First-principles data

We ran r²SCAN on EuBi2 (space group I41/amd) and found that its theoretical density is 9.85 g/cc, its decomposition energy ΔEd (compound minus competing phases) is 9 meV per atom, its cohesive energy (E_coh) is 2.97 eV/atom and its D(EF) is 0.47 per eV per atom. We ran PBE on Ca3Sb (space group P63/mmc) and found that its theoretical density is 3.19 g/cc, its decomposition energy ΔEd (compound minus competing phases) is 164 meV per atom, its cohesive energy (E_coh) is 2.61 eV/atom and its D(EF) is 0.90 per eV per atom.